r2SCAN+U shifted to the HSE06 gap gives Fe2HfSnO6 (P1) a refractive index in the long-wavelength limit of 2.05, a clamped-ion dielectric permittivity ε(∞) of 4.21, a refractive index n (λ = 589 nm) of 2.10, a long-wavelength Δn of 0.036, a Δn at 589 nm of 0.041 and a direct-transition absorption onset at α = 1 × 10⁴ cm⁻¹ of 3.35 eV.